First-principles data

GaPt12Mn3 (space group P4/mmm, no. 123) | HSEsol (remark: doubtful) | net spin moment of the cell: 15.4 μB
Cu2Ba2SSe2 (space group C2/m, no. 12), Pb_Cu, 1-in-8 replacement | DFT-LDA (remark: doubtful) | net spin moment of the cell: 0.320 μB | largest spin moment on one atom: 0.084 μB
CdSrRb2As2 (space group P-4m2, no. 115), Li_Cd, 1-in-4 replacement | SOGGA | net spin moment of the cell: 1 μB | largest spin moment on one atom: 0.075 μB
AlCd2AgTe4 (space group I-42m, no. 121), Bi_Te, 1-in-16 replacement | GGA-PBEsol (remark: doubtful) | net spin moment of the cell: 0.138 μB | largest spin moment on one atom: 0.030 μB
ordered AgBr0.75I0.25 (space group I-42m, no. 121), neutral v_I, supercell of 32 atoms | r²SCAN+D3(BJ) (remark: doubtful) | net spin moment of the cell: 0.500 μB | largest spin moment on one atom: 0.024 μB
spinel nickel orthogermanate, Se_Ni, with 12.5% selenium | r²SCAN | net spin moment of the cell: 14 μB | largest spin moment on one atom: 1.688 μB
chalcopyrite silver aluminum disulfide, Pt_Al, 1-in-10 replacement | TASK | net spin moment of the cell: 3 μB | largest spin moment on one atom: 1.218 μB
orthorhombic calcium titanium oxide, Ta_Ti, with 12.5% tantalum | GGA-PBEsol (remark: doubtful) | net spin moment of the cell: 0.162 μB | largest spin moment on one atom: 0.021 μB
AlGa2B2As5 (space group R3m, no. 160), Cd_Ga (site 2 of 2), 1-in-6 replacement | HSE (remark: doubtful) | net spin moment of the cell: 0.000 μB | largest spin moment on one atom: 0.000 μB
AlBiO3 (space group P4mm, no. 99), Cd_Al, 1-in-8 replacement | DFT-LDA (remark: doubtful: the moment doesn't fit the electron count, so bands are partly filled on this k-mesh) | net spin moment of the cell: 0.501 μB | largest spin moment on one atom: 0.054 μB
GaCrAg2F8 (space group Cmmm, no. 65), neutral v_Ag, supercell of 24 atoms | GGA-PBEsol | net spin moment of the cell: 5 μB | largest spin moment on one atom: 2.229 μB
ZrRb2Cl4Br2 (space group I4/m, no. 87), In_Zr, 1-in-4 replacement | SCAN0 (remark: doubtful) | net spin moment of the cell: 1 μB
γ-tungstic oxide, Ni_W (site 2 of 2), 1-in-8 replacement | r²SCAN | net spin moment of the cell: 2 μB | largest spin moment on one atom: 0.847 μB
Cd3In2O6 (space group R3m), Mg substituting for In (5-fold site), 1 in 6 | DSH (remark: doubtful) | net spin moment of the cell: 0.000 μB | largest spin moment on one atom: 0.233 μB
ScTaO4 (space group P2/m), neutral Sc vacancy, 24-atom cell | r²SCAN+rVV10 | net spin moment of the cell: 3 μB | largest spin moment on one atom: 0.401 μB
Ta4Ba5O15 (space group P-3m1, no. 164), Hf_Ta (3-fold site), 1-in-4 replacement | r²SCAN+D3(BJ) | net spin moment of the cell: 1 μB | largest spin moment on one atom: 0.307 μB
V2Si2O7 (space group Fd-3m, no. 227), N_O (next to 2 Si), 1-in-28 replacement | r²SCAN | net spin moment of the cell: 15 μB | largest spin moment on one atom: 1.689 μB
InSb2S4F, Mg_Sb (5-fold site) in a sheet, 1-in-8 replacement | GGA-PBEsol | net spin moment of the cell: 0.996 μB | largest spin moment on one atom: 0.144 μB
rutile SnO2 (space group P42/mnm), Cu substituting for Sn, 1 in 8 | GGA-PBEsol (remark: doubtful: the moment doesn't fit the electron count, so bands are partly filled on this k-mesh) | net spin moment of the cell: 0.527 μB | largest spin moment on one atom: 0.215 μB
AlBAs2 (space group P-4m2, no. 115), C_B, 1-in-8 replacement | HISS (remark: doubtful) | net spin moment of the cell: 0.500 μB | largest spin moment on one atom: 0.098 μB
LiNbO2 (space group P63/mmc), Sb substituting for Li, 1 in 8 | MS0 | net spin moment of the cell: 1.999 μB | largest spin moment on one atom: 0.522 μB
MoCaSr2N4 (space group Pmn21, no. 31), neutral v_Ca, supercell of 32 atoms | GGA-PBEsol | net spin moment of the cell: 2 μB | largest spin moment on one atom: 0.205 μB
H4CrO2Cl2 (space group C2/m, no. 12), S_O, 1-in-6 replacement | GGA-PBEsol (remark: not the ground state) | net spin moment of the cell: 12 μB | largest spin moment on one atom: 3.195 μB
L12 Pt3Co, Be_Co, 1-in-8 replacement | GGA-PBEsol (remark: doubtful) | net spin moment of the cell: 18.96 μB
ZrS3 (space group P21/m), Fe substituting for S (site 1 of 3), 2.78% Fe | SCAN+rVV10 | net spin moment of the cell: 2 μB | largest spin moment on one atom: 2.534 μB
UOSe (space group P4/nmm), neutral Se vacancy, 24-atom cell | GGA-PBEsol | net spin moment of the cell: 17.9 μB | largest spin moment on one atom: 1.782 μB
MoNa2F6 (space group P-31m, no. 162), neutral Mo_Na, supercell of 27 atoms | r²SCAN+D3(BJ)-ATM | net spin moment of the cell: 11 μB | largest spin moment on one atom: 2.027 μB
NiRb2Cl5 (space group I4mm, no. 107), Br_Cl (site 2 of 2), 1-in-20 replacement | GGA-PBEsol | net spin moment of the cell: 4 μB | largest spin moment on one atom: 0.658 μB
delafossite silver aluminum oxide (space group R-3m, no. 166), Ni_Al, with 25% nickel | r²SCAN | net spin moment of the cell: 1 μB | largest spin moment on one atom: 1.023 μB
AlCoMn2 (space group F-43m, no. 216), Au_Co, 1-in-8 replacement | optB88-vdW (remark: doubtful: the moment doesn't fit the electron count, so bands are partly filled on this k-mesh) | net spin moment of the cell: 41.81 μB | largest spin moment on one atom: 2.824 μB
Ga2MnV3C2 (space group P3m1, no. 156), neutral Va_C (next to 6 V), supercell of 32 atoms | r²SCAN (remark: doubtful) | net spin moment of the cell: 11.51 μB
NaO (space group Cmce), neutral F interstitial, 32-atom cell | r²SCAN | net spin moment of the cell: 1 μB | largest spin moment on one atom: 0.116 μB